Computed values

HSE06 hybrid DFT run on Cu2CdHfSe4 in I-42m, -0.5% uniaxial strain along [001] finished: calculated bandgap = 2.02 eV